Calculated properties

* amorphous In-Ga mixed oxide with a molar In-to-Ga ratio of 1:2, O atom (bonded to 3 Ga at 1.86 to 1.91 Å), pristine structure from quench run 3: LAK on r²SCAN geometries (remark: such values missed their lab check; a learned potential made the glass) NQCC C_Q for ¹⁷O 4.17 MHz
* amorphous In-Zn oxide (In:Zn = 1:3), O atom (neighbours Zn at 1.89 Å (which has 3 O), Zn at 1.91 Å (4 O), Zn at 1.92 Å (4 O); 2.89 Å from the defect) at an O vacancy holding one H (charge -1; as H on metal; the missing O was bonded to 1 In and 3 Zn; nearest metals Zn at 1.5 Å, Zn at 1.9 Å, In at 2.2 Å, Zn at 2.7 Å and Zn at 2.9 Å): LAK on r²SCAN geometries (remark: such values missed their lab check; a learned potential made the glass; it may ionize in a larger cell; metals trap two of the electrons, and in HSE06 such forms are almost never as stable as charge +1; the sign means little, as η is near 1) NQCC C_Q for ¹⁷O 2.46 MHz, asymmetry ηQ of the quadrupole coupling tensor 0.96
* amorphous In-Ga mixed oxide with a molar In-to-Ga ratio of 3:1, O atom (bonded to 2 In and 1 Ga; 2.99 Å from the defect) at interstitial H (charge -1; as H on metal; nearest metals In at 1.9 Å, In at 1.9 Å, In at 2.4 Å, In at 3.1 Å and In at 3.2 Å): HSE06 on r²SCAN geometries (remark: such values missed their lab check; a learned potential made the glass; usually not the lowest form at this charge) NQCC C_Q for ¹⁷O 5.97 MHz
* amorphous oxide with a metal composition of In:Ga:Zn = 2:1:3, O atom (bonded to 1 In, 1 Ga and 2 Zn; 3.63 Å from the defect) at an O vacancy (charge 0; the missing O was bonded to 1 In and 3 Zn; nearest metals In at 1.4 Å, Zn at 1.9 Å, Zn at 2.0 Å, Zn at 2.2 Å and Zn at 3.2 Å): HSE06 on r²SCAN geometries (remark: such values missed their lab check; a learned potential made the glass) NQCC C_Q for ¹⁷O -2.34 MHz